Q: What does DFT (r2SCAN) give for Li2PbGeS4 (space group I-42m, no. 121)?
A: The electronic part of the relative permittivity at the r²SCAN level is 6.70.

Task: estimate the DFT (r2SCAN) result for Ca3Al2P4 (space group C2/c, no. 15).
Answer: electronic part of the relative permittivity at the r²SCAN level 7.72

Q: What does DFT (r2SCAN) give for Al31Si16SbTe16 (space group P2, no. 3)?
A: The electronic part of the relative permittivity at the r²SCAN level is 10.47.

Q: What does DFT (r2SCAN) give for LiNO3 (space group R-3c, no. 167)?
A: The electronic part of the relative permittivity at the r²SCAN level is 2.56.

Q: What does DFT (r2SCAN) give for Cu2MoO4 (space group P-1, no. 2)?
A: The electronic part of the relative permittivity at the r²SCAN level is 8.27.

Q: What does DFT (r2SCAN) give for RuSi2 (space group Cmce)?
A: The electronic part of the relative permittivity at the r²SCAN level is 17.88.

Q: What does DFT (r2SCAN) give for N3S3F3 (space group R-3)?
A: The electronic part of the relative permittivity at the r²SCAN level is 2.63.

Q: What does DFT (r2SCAN) give for Rb16Li7CuAl8H48 (space group C2/m, no. 12)?
A: The electronic part of the relative permittivity at the r²SCAN level is 3.03.